Calculated properties

Q: What does r2SCAN-D4//rev-vdW-DF2 give for solid C8H18Br4Si2 (SMILES CC(C)(C)[Si](Br)(Br)[Si](Br)(Br)C(C)(C)C) (molecular crystal, space group P-1, 1 formula unit per primitive cell) (remark: the same calculation in rev-vdW-DF2 missed its lab check on differences between like compounds; melting and decomposition are ignored; a very soft mode may overstate the entropy and pressure)?
A: The log₁₀(P_sat/Pa) at 25 °C is 0.8, the log₁₀(P_sat/Pa) at 75 °C is 3.0, the log₁₀(P_sat/Pa) at 125 °C is 4.6, the log₁₀(P_sat/Pa) at 175 °C is 5.8 and the sublimation temperature T_sub at a vapour pressure of 1 mmHg is 327 K.

Q: What does r2SCAN-D4//rev-vdW-DF2 give for solid HfCl4 (chain structure, space group P2/c, 2 formula units per primitive cell) (remark: the same calculation in rev-vdW-DF2 missed its lab check on differences between like compounds; melting and decomposition are ignored)?
A: The log₁₀(P_sat/Pa) at 25 °C is 0.0, the log₁₀(P_sat/Pa) at 75 °C is 2.1, the log₁₀(P_sat/Pa) at 125 °C is 3.7, the log₁₀(P_sat/Pa) at 175 °C is 4.9 and the sublimation temperature T_sub at a vapour pressure of 1 mmHg is 349 K.

Task: estimate the PBE0-D4//rev-vdW-DF2 result for solid Ru(C4H6)(CO)3 (C4H6 has SMILES C=CC=C) (molecular crystal, space group Pnma, 4 formula units per primitive cell, hypothetical packing copied from the Fe analogue) (remark: the same calculation in rev-vdW-DF2 missed its lab check on differences between like compounds; melting and decomposition are ignored; this method overstates metal-organics' vapor pressures, on average over tenfold).
Answer: log₁₀(P_sat/Pa) at -50 °C 0.8, log₁₀(P_sat/Pa) at 0 °C 3.4, log₁₀(P_sat/Pa) at 25 °C 4.3, log₁₀(P_sat/Pa) at 50 °C 5.1 and sublimation temperature T_sub at a vapour pressure of 1 mmHg 246 K

Q: What does r2SCAN-D4//rev-vdW-DF2 give for bulk solid MoF6 (molecular crystal, space group Pnma, 4 formula units per primitive cell) (remark: the same calculation in rev-vdW-DF2 missed its lab check on differences between like compounds; melting and decomposition are ignored; the volume may be wrong, to judge by measurements)?
A: The log₁₀(P_sat/Pa) at -175 °C is -7.8, the log₁₀(P_sat/Pa) at -125 °C is -0.6, the log₁₀(P_sat/Pa) at -75 °C is 2.9, the log₁₀(P_sat/Pa) at 25 °C is 6.4 and the sublimation temperature T_sub at a vapour pressure of 1 mmHg is 184 K.

Q: What does r2SCAN-D4//rev-vdW-DF2 give for solid V(acac)2O (molecular crystal, space group P-1, 2 formula units per primitive cell) (remark: the same calculation in rev-vdW-DF2 missed its lab check on differences between like compounds; melting and decomposition are ignored; this method overstates metal-organics' vapor pressures, on average over tenfold)?
A: The log₁₀(P_sat/Pa) at 25 °C is -5.3, the log₁₀(P_sat/Pa) at 125 °C is 0.6, the log₁₀(P_sat/Pa) at 175 °C is 2.5, the log₁₀(P_sat/Pa) at 225 °C is 4.0 and the sublimation temperature T_sub at a vapour pressure of 1 mmHg is 438 K.

Task: estimate the r2SCAN-D4//rev-vdW-DF2 result for solid C3H9Cl3N2Si (SMILES CN(C)N(C)[Si](Cl)(Cl)Cl) (molecular crystal, space group P21/c, 4 formula units per primitive cell) (remark: the same calculation in rev-vdW-DF2 missed its lab check on differences between like compounds; melting and decomposition are ignored).
Answer: log₁₀(P_sat/Pa) at -25 °C 0.9, log₁₀(P_sat/Pa) at 25 °C 3.3, log₁₀(P_sat/Pa) at 75 °C 5.0 and sublimation temperature T_sub at a vapour pressure of 1 mmHg 272 K

Q: What does rev-vdW-DF2 give for solid Al(C7H9N)Cl3 (C7H9N has SMILES Cc1cncc(C)c1) (molecular crystal, space group P-1, 2 formula units per primitive cell, hypothetical packing copied from the Ga analogue) (remark: this method missed its lab check on differences between like compounds; melting and decomposition are ignored; this method overstates metal-organics' vapor pressures, on average over tenfold; a very soft mode may overstate the entropy and pressure; this functional's sublimation energies depend on the pseudopotentials)?
A: The log₁₀(P_sat/Pa) at 25 °C is -3.8, the log₁₀(P_sat/Pa) at 100 °C is 0.3, the log₁₀(P_sat/Pa) at 150 °C is 2.2, the log₁₀(P_sat/Pa) at 200 °C is 3.7 and the sublimation temperature T_sub at a vapour pressure of 1 mmHg is 421 K.

Q: What does PBE0-D4//rev-vdW-DF2 give for bulk solid Al2(NiPr2)2H4 (molecular crystal, space group C2/c, 2 formula units per primitive cell) (remark: the same calculation in rev-vdW-DF2 missed its lab check on differences between like compounds; melting and decomposition are ignored; this method overstates metal-organics' vapor pressures, on average over tenfold; a very soft mode may overstate the entropy and pressure)?
A: The log₁₀(P_sat/Pa) at 25 °C is -0.9, the log₁₀(P_sat/Pa) at 125 °C is 3.4, the log₁₀(P_sat/Pa) at 175 °C is 4.9, the log₁₀(P_sat/Pa) at 225 °C is 6.0 and the sublimation temperature T_sub at a vapour pressure of 1 mmHg is 361 K.

Task: estimate the r2SCAN+rVV10//rev-vdW-DF2 result for solid Ti2(OiPr)4Cl4 (molecular crystal, space group P21/c, 2 formula units per primitive cell) (remark: the same calculation in rev-vdW-DF2 missed its lab check on differences between like compounds; melting and decomposition are ignored; a very soft mode may overstate the entropy and pressure).
Answer: log₁₀(P_sat/Pa) at -25 °C -4.4, log₁₀(P_sat/Pa) at 25 °C -0.4, log₁₀(P_sat/Pa) at 75 °C 2.5 and sublimation temperature T_sub at a vapour pressure of 1 mmHg 341 K

Task: estimate the r2SCAN-D4//rev-vdW-DF2 result for solid Hf2(NMe2)8 (molecular crystal, space group C2/c, 2 formula units per primitive cell) (remark: the same calculation in rev-vdW-DF2 missed its lab check on differences between like compounds; melting and decomposition are ignored; this method overstates metal-organics' vapor pressures, on average over tenfold; a very soft mode may overstate the entropy and pressure).
Answer: log₁₀(P_sat/Pa) at -50 °C -0.9, log₁₀(P_sat/Pa) at 0 °C 3.0, log₁₀(P_sat/Pa) at 25 °C 4.4, log₁₀(P_sat/Pa) at 50 °C 5.7 and sublimation temperature T_sub at a vapour pressure of 1 mmHg 260 K

Task: estimate the r2SCAN+rVV10//rev-vdW-DF2 result for solid Fe(C4H6)(CO)3 (C4H6 has SMILES C=CC=C) (molecular crystal, space group P212121) (remark: the same calculation in rev-vdW-DF2 missed its lab check on differences between like compounds; melting and decomposition are ignored).
Answer: log₁₀(P_sat/Pa) at -50 °C -2.4, log₁₀(P_sat/Pa) at 0 °C 0.8, log₁₀(P_sat/Pa) at 25 °C 2.0, log₁₀(P_sat/Pa) at 50 °C 3.0 and sublimation temperature T_sub at a vapour pressure of 1 mmHg 301 K

Q: What does rev-vdW-DF2 give for bulk solid TiCl4 (molecular crystal, space group P21/c, 4 formula units per primitive cell) (remark: this method missed its lab check on differences between like compounds; melting and decomposition are ignored; this functional's sublimation energies depend on the pseudopotentials)?
A: The log₁₀(P_sat/Pa) at -100 °C is -1.2, the log₁₀(P_sat/Pa) at -50 °C is 2.1, the log₁₀(P_sat/Pa) at 0 °C is 4.1, the log₁₀(P_sat/Pa) at 25 °C is 4.8 and the sublimation temperature T_sub at a vapour pressure of 1 mmHg is 225 K.

Q: What does rev-vdW-DF2 give for solid C8H18Si2 (SMILES C[Si](C)(C)C#C[Si](C)(C)C) (molecular crystal, space group P21/c, 2 formula units per primitive cell) (remark: this method missed its lab check on differences between like compounds; melting and decomposition are ignored; a very soft mode may overstate the entropy and pressure; this functional's sublimation energies depend on the pseudopotentials)?
A: The log₁₀(P_sat/Pa) at -25 °C is -0.2, the log₁₀(P_sat/Pa) at 25 °C is 2.6, the log₁₀(P_sat/Pa) at 75 °C is 4.5 and the sublimation temperature T_sub at a vapour pressure of 1 mmHg is 289 K.

Q: What does r2SCAN-D4//rev-vdW-DF2 give for solid Hf(C5H4Me)2Cl2 (molecular crystal, space group Pnma, 4 formula units per primitive cell) (remark: the same calculation in rev-vdW-DF2 missed its lab check on differences between like compounds; melting and decomposition are ignored; this method overstates metal-organics' vapor pressures, on average over tenfold)?
A: The log₁₀(P_sat/Pa) at 25 °C is -1.3, the log₁₀(P_sat/Pa) at 100 °C is 2.3, the log₁₀(P_sat/Pa) at 150 °C is 3.9, the log₁₀(P_sat/Pa) at 200 °C is 5.2 and the sublimation temperature T_sub at a vapour pressure of 1 mmHg is 369 K.

Q: What does r2SCAN-D4//rev-vdW-DF2 give for solid Ga2(dmae)2(Me)4 (molecular crystal, space group Pna21, hypothetical packing copied from the In analogue) (remark: the same calculation in rev-vdW-DF2 missed its lab check on differences between like compounds; melting and decomposition are ignored; this method overstates metal-organics' vapor pressures, on average over tenfold)?
A: The log₁₀(P_sat/Pa) at 25 °C is -0.8, the log₁₀(P_sat/Pa) at 50 °C is 0.6, the log₁₀(P_sat/Pa) at 100 °C is 2.9, the log₁₀(P_sat/Pa) at 150 °C is 4.6 and the sublimation temperature T_sub at a vapour pressure of 1 mmHg is 355 K.

Task: estimate the PBE0-D4//rev-vdW-DF2 result for solid Ga(CH6N2)(Me)3 (CH6N2 has SMILES CNN) (molecular crystal, space group P21/c, 4 formula units per primitive cell) (remark: the same calculation in rev-vdW-DF2 missed its lab check on differences between like compounds; melting and decomposition are ignored; this method overstates metal-organics' vapor pressures, on average over tenfold).
Answer: log₁₀(P_sat/Pa) at 25 °C 0.8, log₁₀(P_sat/Pa) at 75 °C 3.0, log₁₀(P_sat/Pa) at 125 °C 4.6 and sublimation temperature T_sub at a vapour pressure of 1 mmHg 326 K

Task: estimate the r2SCAN+rVV10//rev-vdW-DF2 result for solid C2H4Cl6Si2 (SMILES Cl[Si](Cl)(Cl)CC[Si](Cl)(Cl)Cl) (molecular crystal, space group P21/c, 2 formula units per primitive cell) (remark: the same calculation in rev-vdW-DF2 missed its lab check on differences between like compounds; melting and decomposition are ignored).
Answer: log₁₀(P_sat/Pa) at 0 °C -0.1, log₁₀(P_sat/Pa) at 25 °C 1.2, log₁₀(P_sat/Pa) at 50 °C 2.3, log₁₀(P_sat/Pa) at 100 °C 4.1 and sublimation temperature T_sub at a vapour pressure of 1 mmHg 319 K

Task: estimate the r2SCAN+rVV10//rev-vdW-DF2 result for solid Al(C4H14BN2)2H (C4H14BN2 has SMILES CN(C)[BH2-]N(C)C) (molecular crystal, space group Pnn2, 2 formula units per primitive cell, an ordered model of a disordered crystal) (remark: the same calculation in rev-vdW-DF2 missed its lab check on differences between like compounds; melting and decomposition are ignored).
Answer: log₁₀(P_sat/Pa) at 25 °C -3.3, log₁₀(P_sat/Pa) at 100 °C 0.4, log₁₀(P_sat/Pa) at 150 °C 2.1, log₁₀(P_sat/Pa) at 200 °C 3.5 and sublimation temperature T_sub at a vapour pressure of 1 mmHg 423 K

Task: estimate the PBE0-D4//rev-vdW-DF2 result for solid C4H14N2Si2 (SMILES CN(C)N1[SiH2]CC[SiH2]1) (molecular crystal, space group P21/c, 4 formula units per primitive cell) (remark: the same calculation in rev-vdW-DF2 missed its lab check on differences between like compounds; melting and decomposition are ignored).
Answer: log₁₀(P_sat/Pa) at -50 °C 0.5, log₁₀(P_sat/Pa) at 0 °C 3.3, log₁₀(P_sat/Pa) at 25 °C 4.4, log₁₀(P_sat/Pa) at 50 °C 5.2 and sublimation temperature T_sub at a vapour pressure of 1 mmHg 249 K

Task: estimate the PBE0-D4//rev-vdW-DF2 result for solid In(CH2tBu)(acac)(Me) (CH2tBu has SMILES CC(C)(C)[CH2-]) (molecular crystal, space group P21/c, 4 formula units per primitive cell) (remark: the same calculation in rev-vdW-DF2 missed its lab check on differences between like compounds; melting and decomposition are ignored; this method overstates metal-organics' vapor pressures, on average over tenfold).
Answer: log₁₀(P_sat/Pa) at 25 °C 1.8, log₁₀(P_sat/Pa) at 75 °C 4.1, log₁₀(P_sat/Pa) at 125 °C 5.8 and sublimation temperature T_sub at a vapour pressure of 1 mmHg 304 K

Q: What does PBE0-D4//rev-vdW-DF2 give for solid Zn(C14H28N3OS)2 (C14H28N3OS has SMILES CC(C)N(C(=O)N=C([S-])N(C(C)C)C(C)C)C(C)C) (molecular crystal, space group P21, 2 formula units per primitive cell) (remark: the same calculation in rev-vdW-DF2 missed its lab check on differences between like compounds; melting and decomposition are ignored; this method overstates metal-organics' vapor pressures, on average over tenfold; a very soft mode may overstate the entropy and pressure)?
A: The log₁₀(P_sat/Pa) at 25 °C is -5.5, the log₁₀(P_sat/Pa) at 200 °C is 4.1, the log₁₀(P_sat/Pa) at 250 °C is 5.6, the log₁₀(P_sat/Pa) at 300 °C is 6.8 and the sublimation temperature T_sub at a vapour pressure of 1 mmHg is 422 K.

Q: What does rev-vdW-DF2 give for solid Re2(CO)10 (molecular crystal, space group C2/c, 2 formula units per primitive cell) (remark: this method missed its lab check on differences between like compounds; melting and decomposition are ignored; this method overstates metal-organics' vapor pressures, on average over tenfold; this functional's sublimation energies depend on the pseudopotentials)?
A: The log₁₀(P_sat/Pa) at -25 °C is -1.2, the log₁₀(P_sat/Pa) at 25 °C is 1.9, the log₁₀(P_sat/Pa) at 75 °C is 4.0 and the sublimation temperature T_sub at a vapour pressure of 1 mmHg is 303 K.

Task: estimate the PBE0-D4//rev-vdW-DF2 result for bulk solid Mn(CO)5Cl (molecular crystal, space group Pnma, 4 formula units per primitive cell) (remark: the same calculation in rev-vdW-DF2 missed its lab check on differences between like compounds; melting and decomposition are ignored; this method overstates metal-organics' vapor pressures, on average over tenfold).
Answer: log₁₀(P_sat/Pa) at -25 °C -1.9, log₁₀(P_sat/Pa) at 25 °C 1.0, log₁₀(P_sat/Pa) at 75 °C 3.1 and sublimation temperature T_sub at a vapour pressure of 1 mmHg 322 K

Task: estimate the r2SCAN-D4//rev-vdW-DF2 result for solid In(iPr-guan)3 (molecular crystal, space group P-1, 2 formula units per primitive cell) (remark: the same calculation in rev-vdW-DF2 missed its lab check on differences between like compounds; melting and decomposition are ignored; this method overstates metal-organics' vapor pressures, on average over tenfold).
Answer: log₁₀(P_sat/Pa) at 25 °C -4.4, log₁₀(P_sat/Pa) at 150 °C 2.3, log₁₀(P_sat/Pa) at 200 °C 3.9, log₁₀(P_sat/Pa) at 250 °C 5.3 and sublimation temperature T_sub at a vapour pressure of 1 mmHg 419 K